r2SCAN predicts that CuMg30MnO32 [P4/mmm] has a mean local plus induced spin moment per Cu atom of 0.72 μ_B and a mean local plus induced spin moment per Mn atom of 4.71 μ_B.
r2SCAN+U gives stibivanite-2M (O5Sb2V) a mean local plus induced spin moment per V atom of 1 μ_B.